Within DFT (PBE), VWHfC3 (P-3m1) (pressurized to 10 GPa) is found to have a volume per atom of 10.3 Å3/atom.
NbCrCSi (R3m) (-1% equibiaxial strain in (0001)) was studied in DFT (PBEsol), where its strain perpendicular to the (0001) plane equals 0.860 %.
Within DFT (PBEsol), trititanium pentaoxide (C2/m) (+0.5% equibiaxial strain in (100)) is found to have an electronic density of states near the Fermi level (within about 0.4 eV) of 0.377 states/eV per atom, an energy relative to the unstrained structure of 0.494 meV/atom and an avg. in-plane stress (+ = tension) of 1.825 GPa.
Within DFT (PBEsol), Sn4PbBa3O12 (Pmm2) is found to have a theoretical density of 7.628 g cm⁻³, a mean distance to the closest neighbouring atom of 2.193 Å, an a of 5.824 Å, a unit-cell parameter b of 8.219 Å, a unit cell dimension c of 5.848 Å and a mean Pb-site bond distance (CN = 12) of 2.907 Å.
TaCu3As2I2 (Cmm2) was studied in PET-MAD-S 1.6 (machine-learned potential), where its lowest zone-centre optic mode frequency (negative when imaginary) equals 49.96 cm^-1.
Within DFT (PBEsol), ordered Sc0.75Al0.25N (P-6m2) is found to have a θ_D from elastic constants of 654.3 K.
Within DFT-LDA, SnPbS2 (P21/c) is found to have a hole effective mass m_h* harmonically averaged over directions of 0.262 m_e.
Sn3TiS3Se5 (P3m1) (+1% equibiaxial strain in (0001)) was studied in hybrid DFT (HSE06), where its calculated smallest valence-to-conduction band gap at the same k-point equals 1.066 eV.
InB5N4As2 (Cm) was studied in rev-vdW-DF2 (remark: doubtful: the cell's symmetry or starting geometry may have kept it from a lower structure), where its mean As-site bond distance (CN = 3) equals 1.934 Å.
Experimentally, ZrSiO4 (zircon, I41/amd) has a formation enthalpy of -486 kcal/mol (298 K). Within WC, ZrSiO4 (F222) (remark: doubtful: it includes the strain energy of another functional's geometry) is found to have a formation energy of -2.97 eV/atom.
Experimentally, Nb2CSn (P63/mmc) has a band gap of 0 eV (a metal, no gap). Nb2CSn MAX phase (P63/mmc) was studied in LDA (VWN), where its calculated electronic band gap equals 0.00 eV.
Within PBE+D3(BJ), SnMgO2 (P21/m) (-1.5% biaxial strain in the (001) plane) (remark: doubtful) is found to have a hole effective mass m_h* harmonically averaged over directions of 1.317 m_e.